First-principles data

perovskite SrTiO3 ((110) film clamped to the lattice of SrNbO3, space group Cc) was studied in HSE06 on r2SCAN+rVV10 geometries (remark: not checked against measurements), where its calculated E_g equals 3.76 eV.
Methoxytrimethylsilane adsorbed on amorphous Si3N4 with 4.3 NH2 and 4.3 NH per 100 Å² of surface (lateral cell area: 1.16 nm²) was studied in rev-vdW-DF2//r2SCAN+rVV10 (remark: not checked against measurements; one patch of a glass that a learned potential made; the slab has a lower form), where its adsorption energy of the intact molecule, negative when bound equals -0.63 eV.
A Zn atom (bonded to 4 O; 3.84 Å from the defect) at an O vacancy (charge +2; the missing O was bonded to 1 Ga and 2 Zn; nearest metals Zn at 2.0 Å, Ga at 2.0 Å, Zn at 2.5 Å, Zn at 3.2 Å and Ga at 3.2 Å) in gallium zinc oxide (amorphous, 1 Ga per 5 Zn) was studied in r2SCAN (remark: not checked against measurements; a learned potential made the glass; without the cell's charged background, about 0.2 eV higher per unit of positive charge; with the core hole its sign may differ), where its Zn 1s binding energy shift without final-state effects, relative to the Zn average in the defect-free film equals -0.74 eV and its change in the atom's initial-state Zn 1s binding energy on introducing the defect equals -0.03 eV.
the isolated neutral C–Si diatomic system (lowest state found, E(AB) − E(A) − E(B)) was studied in scalar-relativistic Hartree-Fock (remark: not checked against measurements), where its pair interaction energy at an interatomic distance of 1.3 Å equals 2.849 eV, its pair interaction energy at an interatomic distance of 1.4 Å equals -0.014 eV and its pair interaction energy at an interatomic distance of 1.5 Å equals -1.587 eV.
the isolated neutral Li–Os diatomic system (lowest state found, E(AB) − E(A) − E(B)) was studied in scalar-relativistic PBE0 (remark: not checked against measurements; lacks spin-orbit coupling, which matters here), where its pair interaction energy at an interatomic distance of 0.7 Å equals 121.5 eV, its pair interaction energy at an interatomic distance of 0.8 Å equals 73.08 eV, its pair interaction energy at an interatomic distance of 0.9 Å equals 44.31 eV, its pair interaction energy at an interatomic distance of 1 Å equals 27.06 eV, its pair interaction energy at an interatomic distance of 1.1 Å equals 16.78 eV and its pair interaction energy at an interatomic distance of 1.2 Å equals 10.72 eV.
Within r2SCAN with half a core hole, an O atom (neighbours Zn at 1.93 Å (which has 4 O), In at 2.08 Å (5 O), Zn at 2.12 Å (4 O), In at 2.24 Å (6 O); 2.93 Å from the defect) at an O vacancy (charge +2; the missing O was bonded to 1 In and 3 Zn; nearest metals Zn at 2.3 Å, Zn at 2.3 Å, Zn at 2.5 Å, In at 2.5 Å and Zn at 3.0 Å) in indium zinc oxide (amorphous, 1 In per 1 Zn) (broadening of 1 eV, energy axis shifted so the ZnO peak matches experiment) (remark: not checked against measurements; a learned potential made the glass) is found to have an absolute height of the 1st of 3 peaks in the oxygen K-edge absorption spectrum of 1.00 Mb, an O K-edge XANES peak height (absolute cross section, 2nd of 3 peaks) of 0.80 Mb and a σ_abs at the 3rd of 3 O K-edge peaks of 0.65 Mb.
Within HSE06 ΔSCF, an O atom (bonded to 1 Si at 1.57 Å and 1 Hf at 1.94 Å with an angle of 162°; 2.8 Å from the defect's centre; 0.7 Å into the amorphous SiO2 from the interface) at an O vacancy (charge 0; 1.8 Å into the monoclinic HfO2 from the interface) in a stack of amorphous SiO2 with a monoclinic HfO2(001) overlayer (remark: atoms' shifts narrowly missed their lab check; one small model of the interface; includes this model's interface dipole) is found to have an O 1s XPS chemical shift from the mean line inside the monoclinic HfO2 layer of the defect-free stack of -0.20 eV.
the gas-phase dissociation WF6(NMe3)⁻ (in loosely held pieces) → WF5(NMe3) + F⁻ was studied in ωB97M-V//ωB97X-D3(BJ) (remark: not checked against measurements), where its dissociation energy D_0 equals 3.22 eV.
the Si adatom on the Nb/Si-terminated C40-NbSi2(11-20) surface (bulk-terminated, minimum-surface-energy termination) was studied in PBEsol (remark: the same calculation in r2SCAN missed its lab check on pure metals' adatoms; this ideal face wouldn't be stable in equilibrium), where its migration barrier parallel to [001] equals 1.53 eV and its E_m (⊥ [001]) equals 1.28 eV.
the reaction SiH2I2* → SiHI2* + H* on Ni/Si-terminated NiSi(010) (axes b < a < c) was studied in harmonic transition-state theory on RPBE//rev-vdW-DF2 (remark: a bond is so stretched that an adsorbate may be little more than its pieces), where its log10 of the backward rate constant in site⁻¹ s⁻¹ at 300 °C and unit coverages equals 8.8.
the Rh(CH2CHCH2)* → Rh(CH2CCH2)* + H* step on the Si-terminated RhSi(011) slab (MnP prototype, axes b < a < c) was studied in RPBE//rev-vdW-DF2 (remark: this method puts whole depositions too far uphill), where its reaction energy at infinite separation of the adsorbed species equals 0.92 eV.
rutile TiO2 with 4 Ta_Ti + 1 V_Ti per 16 f.u. (minimum-energy configuration among those examined, symmetry F222, at zero applied stress) was studied in r2SCAN+rVV10 (remark: not checked against measurements; the rutile cell can't hold a distortion that may lower it), where its O weight at the valence band maximum (VBM) equals 0.98, its fractional contribution of titanium to the conduction band edge equals 0.88, its fractional contribution of tantalum to the conduction band edge equals 0.07 and its fractional contribution of oxygen to the conduction band edge equals 0.06.
Within rev-vdW-DF2, solid Hf(C8H11)2Cl2 (C8H11 has SMILES Cc1c[c-](C)cc1C) (molecular solid, C2/c, 2 f.u. per primitive cell, assumed isostructural with the zirconium analogue) is found to have an average Hf-Cl bond distance of 2.426 angstrom, an average Hf-C bond distance of 2.512 angstrom, a nearest C–H distance between neighboring molecules of 2.60 angstrom, a nearest Cl–H distance between neighboring molecules of 2.70 angstrom and a closest intermolecular C···C contact of 3.51 angstrom.
one CH4 molecule on free-standing nanoporous monolayer h-BN (one six-atom ring removed, 6 rim atoms each terminated by one H) (in its physisorption well on the way in) was studied in r2SCAN+rVV10, where its out-of-plane distance of the mass center from the middle plane of the sheet equals 2.75 angstrom, its in-plane c.m. offset from the middle of the defect equals 0.60 angstrom, its atoms-in-molecules (AIM) net charge of the molecule equals 0.00 e, its shortest distance from the molecule's H to the sheet's H equals 2.51 Å, its shortest H(molecule)–B(sheet) distance equals 3.11 angstrom and its shortest C(molecule)–H(sheet) distance equals 3.13 angstrom.
Within r2SCAN+rVV10, HfO2 with the monoclinic P21/c structure and dual cation substitution by Mg (6.25%) and Ta (12.5%) (zero stress, one Hf26Ta4Mg2O64 special quasirandom structure (SQS)) is found to have a direction-averaged clamped-strain static permittivity of 18.1, a smallest principal static relative permittivity, strain-clamped of 14.8, an ε_2^S (static, ε_1^S ≤ ε_2^S ≤ ε_3^S, principal values) of 18.8 and a highest principal static relative permittivity at constant strain of 20.6.
Within r2SCAN+rVV10, the reaction H(g) → H(surface) on bare Mo(110) following hydrogen adsorption, 4.8 × 10¹⁴ cm⁻² H added (lateral cell area of 0.84 nm²) (remark: this method missed its lab check) is found to have a cumulative average reaction energy up to this coverage, starting from zero of -3.17 eV.
dissociation of adsorbed Rh(C2H4) into Rh* and C2H4* on Rh(211) was studied in RPBE//rev-vdW-DF2 (remark: the saddle is mainly another motion than the bond's breaking), where its activation energy from the adsorbed reactant equals 0.75 eV.
Within RPBE on rescaled rev-vdW-DF2 geometries, Si/Ti-terminated Ti5Si3(0001) with one Ti atom 3.8 Å below the surface replaced by P (remark: the same calculation in rev-vdW-DF2 missed its lab check on pure metals) is found to have a reaction energy of P-for-Ti substitution by PH3 gas, with 3/2 H2(g) and solid Ti as by-products of 2.11 eV.
the isolated neutral Si–Sc diatomic system (lowest-energy state found, zero impact parameter, as a function of c.m. collision energy) was studied in scalar-relativistic ωB97M-V (remark: not checked against measurements), where its closest-approach distance at 1 eV equals 1.804 angstrom, its closest-approach distance at 3 eV equals 1.673 angstrom, its closest-approach distance at 10 eV equals 1.443 angstrom, its closest-approach distance at 30 eV equals 1.200 angstrom, its closest-approach distance at 100 eV equals 0.938 angstrom and its closest-approach distance at 300 eV equals 0.668 angstrom.
Hf_Ni in the outermost plane of δ-Ni2Si(100) (Ni termination) (axis convention b < a < c) was studied in BEEF-vdW on rescaled rev-vdW-DF2 geometries (remark: the same calculation in rev-vdW-DF2 missed its lab check on pure metals), where its segregation energy E_seg with respect to the same type of site at a depth of 4.4 Å (negative if this site is favoured) equals -0.22 eV.
Within RPBE//rev-vdW-DF2, dissociation of adsorbed Ir(cyclo[CH2CHCHCHCHCH]) into Ir* and cyclo[CH2CHCHCHCHCH]* on Ir(211) (remark: this method puts whole depositions too far uphill) is found to have a reaction energy at infinite separation of the adsorbed species of 0.01 eV.
the CH2NH/Pt(111) adsorption system was studied in optB88-vdW//rev-vdW-DF2 (remark: the same calculation in rev-vdW-DF2 missed its lab check), where its energy of adsorption (negative = exothermic) equals -1.46 eV and its ΔE_form with CH4, NH3 and H2 gases as the energy reference equals 0.89 eV.
Interstitial Ti in 3C-SiC [F-43m] (charge +4, no free-carrier scattering) was studied in HSE06 (partly with r2SCAN force constants) + T-matrix and Boltzmann transport (remark: the same calculation in r2SCAN missed its lab check on dopants that give free carriers; the defect's scattering is probably a little low; may not be converged in the phonon mesh; from a small supercell, whose images affect the defect strongly), where its lattice thermal conductivity (LTC) with 1 × 10^17 defects/cm^3 at T = 300 K equals 539 W/m·K, its κ_L at 300 K with 1 × 10¹⁸ defects/cm³ equals 524 W/m·K, its lattice thermal conductivity (LTC) with 1 × 10^19 defects/cm^3 at T = 300 K equals 430 W/m·K, its lattice contribution to the thermal conductivity at 300 K with 1 × 10²⁰ defects per cm³ equals 234 W/m·K and its k_L (300 K, defect conc. 1e21 cm⁻³) equals 96.6 W/m·K.
gaseous W(CO)2(N2) (name: dicarbonyl(dinitrogen)tungsten) was studied in ωB97M-V//ωB97X-D3(BJ) (remark: not checked against measurements; unsure, as CCSD(T) disagrees), where its IP_ad equals 7.19 eV.
Within r2SCAN-D4//ωB97X-D3(BJ), gaseous Rh(OMe)2⁻ (triplet, rearranged, anion of: dimethoxorhodium) is found to have a ΔE_elec(singlet − triplet) of 0.35 eV.
gaseous HfCp2(OH) (name: bis(cyclopentadienyl)(hydroxo)hafnium) was studied in ωB97M-V without VV10//ωB97X-D3(BJ) (remark: not checked against measurements), where its mean static electronic polarisability equals 21.5 Å³.
Within scalar-relativistic r2SCAN, the isolated neutral H–Hf diatomic system (lowest-energy state found, zero impact parameter, as a function of c.m. collision energy) (remark: not checked against measurements) is found to have a closest-approach distance at 300 eV of 0.365 angstrom, a closest-approach distance at 1000 eV of 0.2211 angstrom and a closest-approach distance at 3000 eV of 0.1273 angstrom.
The reaction C4H9S* + H2O → BuSH + OH* at a full inhibitor layer of butanethiol (bound by BuSH → C4H9S* + ½ H2; 6.1 per nm²) on clean Co(0001) (lateral cell area: 1.47 nm²) was studied in RPBE//r2SCAN+rVV10 (remark: r2SCAN+rVV10 missed its lab check on layers' densities and losses; a higher saddle may lie on the way), where its E_TS relative to the separated reactants equals 2.04 eV and its highest energy barrier from a minimum lying on the path itself equals 0.77 eV.
An O atom (neighbours Ga at 1.87 Å (which has 4 O), Ga at 1.89 Å (4 O), Zn at 2.01 Å (3 O); 2.61 Å from the defect) at an O vacancy (charge +1; the missing O was bonded to 4 Zn; nearest metals Zn at 1.8 Å, Zn at 2.4 Å, Zn at 2.5 Å, Zn at 2.5 Å and Ga at 3.2 Å) in gallium zinc oxide (amorphous, 1 Ga per 2 Zn) was studied in LAK on r2SCAN geometries (remark: not checked against measurements; a learned potential made the glass; this form is never the stable one in HSE06), where its oxygen-17 isotropic hyperfine coupling (HFC) equals -77.0 MHz, its ¹⁷O hyperfine principal value (smallest in magnitude) equals -69.6 MHz, its oxygen-17 principal hyperfine parameter A of intermediate magnitude equals -69.8 MHz and its largest-magnitude principal value of the ¹⁷O hyperfine tensor equals -91.7 MHz.
HCN(ads) on RhAl(110) with Al/Rh termination was studied in rev-vdW-DF2, where its adsorption zero-point energy difference, adsorbed minus free state equals 0.04 eV, its net atoms-in-molecules (AIM) charge of the adsorbate equals -1.05 e, its Δφ on adsorption at 1.01 nm² per adsorbate equals -0.31 eV and its ω_max of the adsorbate (harmonic) equals 2993 1/cm.
tetragonal (P42/nmc) Hf0.5Zr0.5O2:Sr with Sr at a cation-site fraction of 3.12% and compensating V_O at an O-site fraction of 1.56% (in-plane lattice fixed to the polar phase's (001) plane at -1% biaxial strain, most stable orientation of this phase, one Zr16Hf15SrO63 special quasirandom structure) was studied in r2SCAN+rVV10, where its Sr effective coordination number equals 6.9, its average bond length of Sr equals 2.437 angstrom, its Hf effective coordination number equals 6.4, its average bond length of Hf equals 2.124 angstrom, its Zr effective coordination number equals 6.7 and its average bond length of Zr equals 2.148 angstrom.
Within PBEsol on r2SCAN+rVV10 geometries, a (110) slab in vacuum with 10 cation layers cleaved from bulk rock-salt MgO (space group Fm-3m) (2×2 supercell, 2 HCl adsorbed on each surface per 50 Å² cell) (remark: not checked against measurements) is found to have a surface formation energy (mean of both faces, relative to the crystal and free HCl at 0 K) of 0.54 J m⁻², an energy relative to the bulk rock salt (Fm-3m) phase and free HCl at 0 K of 83.9 meV per cation and a binding energy per adsorbed HCl relative to the pristine film (negative for favorable binding) of -2.820 eV.